| formula | theory | remark | thermochemical onset at 0 K [eV] |
|---|---|---|---|
| gas-phase dissociative electron attachment e⁻ + pyrazine → C4H3N2 (SMILES [c]1cnccn1) + H⁻ | B2GP-PLYP-D3(BJ)//ωB97X-D3(BJ) | not checked against measurements | 4.04 |